GFN1-xTB (tight binding) predicts that ordered Si0.5Ge0.25Sn0.25 (P3m1, #156) (+1.5% uniaxial strain along [0001]) has an energy relative to the unstrained cell of 2.026 meV/atom and a uniaxial stress, positive in tension of 1.675 GPa.